Calculated properties

We ran rev-vdW-DF2//r2SCAN+rVV10 on the reaction O-H* + SiH(NMe2)3 → O-SiH(NMe2)2* + HNMe2 (first ligand exchange) on hydroxylated m-HfO₂(1̄11) (2.3 terminal OH, 2.3 bridging OH and 2.3 H₂O per nm²) (1.31 nm² simulation cell) (remark: r2SCAN+rVV10 missed its lab check on barriers) and found that its ΔE‡ (from the adsorbed state) is 0.58 eV, its transition-state energy relative to the separated reactants is -0.12 eV, its Ea,rev (from adsorbed products) is 1.22 eV and its energetic span δE, max(Ej − Ei) with state j after state i, desorption included is 0.58 eV. We ran r2SCAN on r2SCAN+rVV10 geometries on sulfur-doped 2H-WSe₂ (P63/mmc) at a doping concentration of 2.0×10²¹ cm⁻³ (6.25% of Se sites) (non-SOC calculation, bulk layered phase, ordered array of charge-neutral dopants, undoped lattice constants from r2SCAN+rVV10) (remark: not checked against measurements) and found that its number of mobile carriers per dopant in the bands of the host is 0.00. When an O atom (bonded to 4 Zn; 3.42 Å from the defect) at interstitial H (charge -1; as H on metal; nearest metals Zn at 1.7 Å, Zn at 1.8 Å, Zn at 2.8 Å, Zn at 3.3 Å and Zn at 3.4 Å) in amorphous Ga-Zn-O with Ga:Zn = 1:5 is calculated with LAK on r2SCAN geometries (remark: such values missed their lab check; a learned potential made the glass; usually not the lowest form at this charge), the ¹⁷O quadrupole coupling C_Q (eQV_zz/h) is -2.69 MHz. We ran HSE06 on r2SCAN geometries on Au on Ge's site at the perfect screw dislocation in Ge (Fd-3m) (Burgers vector 1/2⟨110⟩, line along ⟨110⟩, core structure: glide set, reconstructed with a double period, one defect per 16.1 Å of line) (remark: the same calculation in r2SCAN missed its lab check in Si; an electronic state is unsure) and found that its Eb to the dislocation (Eb > 0 attractive), EF − E_VBM = 0.17 eV is 1.51 eV and its Eb to the dislocation (Eb > 0 attractive), EF − E_VBM = 0.42 eV is 1.53 eV. When the C-Ti pair (CO–TiZr) in m-zirconia (net charge -2, at the O lattice position having 4 Zr atoms 2.15 to 2.27 Å away) is calculated with r2SCAN meta-GGA, the Bader charge of one O atom 3.0 Å from the defect center is -1.30 e, the Bader charge of one O atom 3.1 Å from the defect center is -1.30 e, the Bader charge on a single O atom at 3.2 Å from the defect centre, the lower of 2 distinct values there is -1.34 e, the Bader charge on a single O atom at 3.2 Å from the defect centre, the higher of 2 distinct values there is -1.28 e, the Bader charge of one Zr atom 3.4 Å from the defect center is 2.65 e and the Bader charge of one O atom 3.4 Å from the defect center is -1.35 e. When an O atom (bonded to 1 Si at 1.67 Å, 1 Zn at 1.89 Å and 1 In at 2.08 Å; 2.6 Å from the defect's centre; 0.5 Å into the amorphous SiO2 from the interface) at an O vacancy with added 2 F (charge 0; 1.8 Å into the amorphous SiO2 from the interface) in a stack of SiO₂ on InGaZnO₄ (both amorphous, model 2) is calculated with HSE06 ΔSCF (remark: atoms' shifts narrowly missed their lab check; one small model of the interface), the O 1s CLS vs. the same atom with the defect absent is -0.50 eV. We ran RPBE ΔSCF on r2SCAN+rVV10 geometries on a surface O atom (bonded to 3 Ti, and to Ti of the adsorbate; level with the adsorbate-free surface's top heavy atom; one of 3 alike) beside the adsorbed product of the step O-H* + TiCl4 → O-TiCl3* + HCl on fully oxygen-covered TiN(111), with the O adatoms extending the N sublattice and a third of them carrying H (adsorption density 1.08 nm⁻²) (remark: its lab check passed, but had no case like this; an idealized termination; the product may have lower forms) and found that its O 1s core-level binding energy relative to EF (calibrated against one experimental peak) is 530.45 eV. When an O atom (bonded to 4 Zn; 3.36 Å from the defect) at interstitial H (charge +1; as a hydroxyl; nearest metals Zn at 2.3 Å, Zn at 2.4 Å, Zn at 2.5 Å, Zn at 2.6 Å and Zn at 3.1 Å) in amorphous In-Zn-O with In:Zn = 1:5 is calculated with LAK on r2SCAN geometries (remark: such values missed their lab check; a learned potential made the glass; the sign means little, as η is near 1), the ¹⁷O quadrupole coupling C_Q (eQV_zz/h) is -1.97 MHz. When BAs (F-43m) (in compression along [100], other stresses relaxed) is calculated with DFT (PBEsol) (remark: not checked against measurements), the theoretical compressive strength at the first true-stress peak is 29.2 GPa and the nominal compressive strain at the stress maximum is 24 %. We ran r2SCAN+rVV10 on r2SCAN geometries on an interstitial Ge in 42% H a-SiC:H (most stable site in each amorphous cell, cell-averaged) (remark: not checked against measurements; the glass is a bond-switching model; charge or spin leaves the guest in some cells; a charge between them is left out, as it didn't stay on the guest; inside a band) and found that its E(+2/0) - E_VBM is -0.05 eV. We ran r2SCAN-D4//ωB97X-D3(BJ) on the gas-phase protolysis MoHCp(CO)3 + HI → MoHI(CO)3 + CpH (remark: the same calculation in ωB97M-V missed its lab check on transition metals' reaction enthalpies) and found that its H(products) − H(reactants) at 298 K is 114.1 kJ mol⁻¹. When an O atom (bonded to 2 Ga and 2 Zn; 3.71 Å from the defect) at an O vacancy holding two H (charge +2; as one H on metal and a hydroxyl; the missing O was bonded to 2 Ga and 1 Zn; nearest metals Zn at 1.7 Å, Ga at 1.8 Å, Ga at 3.0 Å, Ga at 3.1 Å and Ga at 3.6 Å) in amorphous Ga-Zn-O with Ga:Zn = 1:1 is calculated with r2SCAN meta-GGA (remark: not checked against measurements; a learned potential made the glass; includes a lasting rearrangement of the glass; without the cell's charged background, about 0.2 eV higher per unit of positive charge; with the core hole its sign may differ), the O 1s BE shift (initial state only) vs. mean O BE of the defect-free film is 0.66 eV and the initial-state O 1s core-level binding energy shift relative to the same atom in the defect-free structure is 0.23 eV. When an O vacancy near the SiO₂/Si₀.₅Ge₀.₅(001) interface, Si₀.₅Ge₀.₅ coherently strained to Si (1.8 Å from interface 1 in a-SiO₂, coordinated by 2 Si) is calculated with r2SCAN meta-GGA (remark: one site in one model; shallow levels aren't counted), the stable charge state across the Si₀.₅Ge₀.₅ band gap is 0.00 e. When Si₃H₈(ads) → SiH₃SiH₂SiH₂(ads) + H(ads) on Si-terminated tetragonal MoSi₂(112), CO-precovered at 9.7 nm⁻² (periodic surface cell of 1.24 square nanometres) is calculated with rev-vdW-DF2 (remark: this method missed its lab check on clean surfaces' barriers; the surface itself rearranges; the layer rearranges into a lower form than its reference; the layer has a lower arrangement that the search missed; counts from the reactant's rearranged layer; the top may be too high, as its layer is in a higher form than the reactant's; may include a further rebuilding of the surface; the top lies below the separated reactants or products), the transition-state energy relative to the adsorbed reactant is 0.78 eV. When C diffusion along the coincidence interface of Cu(111) with two sheets of graphene (matched at 12:13 surface cells, rotated by 16.1°, graphene strained by -1.5% and -1.5%) is calculated with RPBE+D4 (remark: the same calculation in r2SCAN missed its lab check; an idealized interface; its electronic state is unsure; its dispersion energy is unsure), the activation energy for migration of interstitial C along [1̄01] is 0.33 eV and the activation energy for migration of interstitial C along [12̄1] is 0.33 eV. We ran binary-encounter-Bethe (BEB) theory on Hartree-Fock orbitals with an ωB97M-V threshold on gaseous SnI3 (name: tin triiodide) (remark: this method missed its lab check) and found that its maximum total electron-impact ionization cross section is 19.3 Å². We ran DD-RSH-CAM on Li on In's site in InAl7N8 (Cm) (an ordered alloy) and found that its ZPL (e⁻ capture at q = -1) is 2.79 eV, its reorganization energy for electron capture by the q = -1 defect is 0.94 eV, its mean phonon energy Eph for capture of an electron by the -1 charge state is 74 meV, its lower bound on the Huang–Rhys factor S for electron capture in charge state -1 is 12.8, its classical electron capture barrier for charge state -1 is 0.90 eV and its PL band maximum ħω_max for radiative capture of a CBM electron in charge state -1 is 1.84 eV. We ran r2SCAN meta-GGA on the bound C–vacancy pair, with the vacancy on the N site, in orthorhombic molybdenum mononitride (Pnma) (C coordinated by 6 Mo) and found that its lowest of the three local vibrational mode energies of C (host atoms fixed) is 71 meV, its intermediate ħω of the three localized C modes in a rigid host lattice is 73 meV and its highest of the three localised-mode energies of carbon (frozen host) is 86 meV. We ran r2SCAN+rVV10//rev-vdW-DF2 on the dissociation step Co(CO)₃(NO)(ad) → Co(CO)₃(ad) + NO(ad) on Co/Si-terminated CoSi(100) precovered with 13.7 × 10¹⁴ Si atoms/cm² (periodic surface cell of 1.17 square nanometres) (remark: the same calculation in rev-vdW-DF2 missed its lab check on clean surfaces' barriers; an adsorbed state may be short-lived; the surface itself rearranges; the slab's lower magnetic state isn't used) and found that its transition-state energy relative to the adsorbed reactant is 0.49 eV. When the Be-vacancy pair (BeB–VN) in c-boron nitride (charge +1, spin 1/2, about C3v symmetry, nucleus: B with 3 N at 1.49 Å, with the most spin, mean of 3 alike) is calculated with HSE06 hybrid DFT (remark: in a test radical the isotropic part was over 25% off the all-electron value), the isotropic hyperfine parameter a for ¹¹B is 14.7 MHz and the axial part b of the boron-11 hyperfine tensor (where A∥ = a + 2b) is 11.1 MHz. When the decomposition of chemisorbed or physisorbed RuH₂(PF₃)₃ to surface-bound RuH(PF₃)₃ and H on Al/Ru-terminated RuAl(110) is calculated with harmonic transition-state theory on r2SCAN+rVV10//rev-vdW-DF2 (remark: the same calculation in rev-vdW-DF2 missed its lab check on barriers; the slab's lower magnetic state isn't used), the log10 kf(200 °C) in s⁻¹ is 13.0, the log10 kf(300 °C) in s⁻¹ is 13.1, the log10 kf(400 °C) in s⁻¹ is 13.1 and the log10 kb (s⁻¹ per site, unit coverages) at 300 °C is 10.1. When the reaction HfH(cyclo[CCHCHCHCH])CpCl* → HfHCpCl* + cyclo[CCHCHCHCH]* on Hf/N-terminated HfN(100) is calculated with optB88-vdW//rev-vdW-DF2 (remark: the same calculation in rev-vdW-DF2 missed its lab check), the transition-state energy relative to the adsorbed reactant is 1.58 eV. We ran r2SCAN meta-GGA on an O atom (bonded to 1 In, 2 Ga and 1 Zn at 1.93 to 2.38 Å) in a-InGaZnO (In:Ga:Zn = 3:2:1) (pristine, quenched model 4) (remark: such values missed their lab check; a learned potential made the glass) and found that its ¹⁷O quadrupole coupling C_Q (eQV_zz/h) is -1.22 MHz and its asymmetry parameter η of the electric field gradient tensor is 0.75. We ran PBE0-D3(BJ) on r2SCAN+rVV10 geometries on the reaction Si-O + CH3OH → Si-OCH3 + H-O of one molecule with one Si-O bond in OH-containing amorphous SiO₂ (OH/Si molar ratio 1/6, cell composition Si₃₆O₇₅H₆) (for one representative 1.64 Å Si–O bond, attacked Si coordinated by 4 O, leaving O by 2 Si, Si–O–Si angle 132°) (remark: barely checked against measurements; the glass is a bond-switching model; probably about 0.2 eV too low, to judge by coupled cluster on molecules; leaves out any barrier to the bond's final parting) and found that its activation energy Ea from the lowest-energy pre-reaction state at the bond is 2.08 eV. We ran HISS on extra H atom at an interstitial site near the amorphous HfO₂/amorphous In₂O₃ interface (z = 4.9 Å into a-In₂O₃ (z = 0 at interface 1), nearest bonded atoms 1 O at q = +1 and 1 In at q = -1, εF = ε_VBM of a-In₂O₃, μ set by molecular H₂) (remark: one site in one model; not checked against measurements) and found that its formation energy for a defect charge of +1 is -4.22 eV and its formation energy for a defect charge of -1 is 4.75 eV. We ran rev-vdW-DF2 on an ordered monolayer of the carboxylic acid C9H18O2 (R-COOH → RCOO* + H*, R = octyl, H* on a surface anion) on bare rutile SnO2(110) (3.11 molecules per nm², 2 per cell) (remark: this kind of calculation missed its lab check; sensitive to the slab's thickness) and found that its molecular layer thickness, taken as the vertical distance from the uncoated surface's top atom to the layer's top atom, H not counted is 7.5 Å. When the arsenic vacancy (V_As) close to the interface of indium-terminated InAs(001) with Al₂O₃ (interface 1, upper (001) surface of InAs, cation-terminated, adjoining Al₂O₃: site 5.1 Å within InAs, bonded to 4 In) is calculated with TASK (remark: one site in one model; one charge is only metastable; the defect moves or rebonds away from this site; the same calculation in HSE06 missed its lab check), the Et − Ev (-1/-3), InAs is 1.01 eV and the Et − Ev (-2/-3), InAs is 0.86 eV. When the Ge-Si pair (GeLa–SiLa) in hexagonal lanthanum oxide (charge +1, spin 1/2, about C1 symmetry, nucleus: Si with 4 O at 1.64 to 1.67 Å and 2 La at 3.24 to 3.25 Å, part of the defect, 3.73 Å from the atom with the most spin) is calculated with HSE06 hybrid DFT (remark: this charge is never the stable one; the isotropic part lacks core polarization), the ²⁹Si principal hyperfine coupling constant (smallest in magnitude) is -0.15 MHz, the ²⁹Si hyperfine parameter A2 (principal values ordered by magnitude) is 0.26 MHz and the ²⁹Si principal hyperfine coupling constant of largest magnitude is -1.00 MHz. When N2O adsorbed on Ru(0001) precovered with 1.3 dmbd per nm² (1.59 nm² cell, dmbd: 2,3-dimethylbutadiene) is calculated with RPBE//rev-vdW-DF2 (remark: the same calculation in rev-vdW-DF2 missed its lab check on clean surfaces), the energy of adsorption (negative = exothermic) is -0.22 eV. We ran G0W0@ωB97X-D3(BJ)//ωB97X-D3(BJ) on gaseous Co(CO)(NO)(NMe3) (name: carbonyl(nitrosyl)(trimethylamine)cobalt) (remark: not checked against measurements; spin-contaminated) and found that its IE of occupied level 31, numbered from the top with degenerate levels merged is 24.0 eV, its IE of occupied level 32, numbered from the top with degenerate levels merged is 29.8 eV, its IE of occupied level 33, numbered from the top with degenerate levels merged is 33.2 eV and its IE of occupied level 34, numbered from the top with degenerate levels merged is 34.2 eV. We ran DD-PBE0 on r2SCAN geometries on an extra Ir atom in phosphosilicate glass with one P to eight Si (mean over cells' lowest sites) (remark: not checked against measurements; the glass is a bond-switching model) and found that its E(+3/+2) - E_VBM is 1.66 eV, its E(+2/+1) - E_VBM is 4.29 eV, its E(+1/0) - E_VBM is 4.63 eV and its E(0/-1) - E_VBM is 7.10 eV. We ran rev-vdW-DF2 on an ordered monolayer of the carboxylic acid C5H10O2 (R-COOH → RCOO* + ½ H2, R = butyl) on bare WC(0001), ending in W (2-molecule cell, 5.47 molecules/nm²) (remark: this kind of calculation missed its lab check; such changes were mostly too negative; a carboxylate has bent over, and binds through its carbon too) and found that its work function shift ΔΦ on coating is -1.24 eV.